At the r²SCAN level, Cu2ZnAl in P4/mmm shows a permittivity at 633 nm (ε1) of 3.7 and a permittivity at 633 nm (ε2) of 27.